formula & system & functional & remark & result \\
\hline
clean Pd(111) & surface Pd atom (bonded to 9 Pd, and to Mo of the adsorbate; level with the adsorbate-free surface's top heavy atom) beside the adsorbed product of the step MoO2Cl2 → MoO2Cl* + Cl*, coverage 0.95 × 10¹⁴ cm⁻² & RPBE ΔSCF on r²SCAN+rVV10 geometries & its lab check passed, but had no case like this; the product may have lower forms & core-level Pd 3d5/2 binding energy (from the Fermi level, calibrated to one measured line) 335.82 eV; core-level Pd 3d5/2 binding-energy shift (relative to the substrate's own line) 0.73 eV \\
gas-phase reaction Hf(MeCp)2Me(OMe) + H2O → Hf(MeCp)2Me(OH) + MeOH & - & transition-state theory on ωB97M(2)//PBE0-D3(BJ) & not checked against measurements; the barrier from the reactants' complex may be much higher & log10 of the rate per molecule in s⁻¹ under 100 Pa of the co-reactant (200 °C) -1.3; log10 of the rate per molecule in s⁻¹ under 100 Pa of the co-reactant (300 °C) -0.8; log10 of the rate per molecule in s⁻¹ under 100 Pa of the co-reactant (400 °C) -0.5 \\
bare monoclinic HfO2(-111) & one impact of a neutral 5 eV O atom, incident along the normal, aimed at a point 0.1 Å from the highest Hf atom, on a line that passes 1.69 Å from O at the top and 0.10 Å from Hf 0.9 Å below the top, slab at 0 K, depths below the host's highest atom, negative above it & r²SCAN molecular dynamics & the total energy wasn't well conserved; one trajectory, not a mean & kinetic energy of the projectile (at 1.2 fs) 5.05 eV; kinetic energy of the projectile (at 9.2 fs) 5.15 eV; kinetic energy of the projectile (at 17.1 fs) 5.46 eV; kinetic energy of the projectile (at 24.7 fs) 5.87 eV; kinetic energy of the projectile (at 34.5 fs) 0.45 eV; kinetic energy of the projectile (at 45.4 fs) 4.20 eV \\
Si substituting for Mo at the Σ5 (310)[001] symmetric tilt grain boundary in bcc Mo & 52-site bicrystal (narrowest width 5.2 Å, GBs 13 Å apart) with one Si per 0.31 nm² of GB, stretched normal to the GB plane at 0 K with the lateral cell vectors frozen & DFT-r2SCAN & - & mean lateral stress (at the highest normal stress, tension positive) 16.5 GPa; shear stress on the boundary plane (at the highest normal stress) 0.0 GPa \\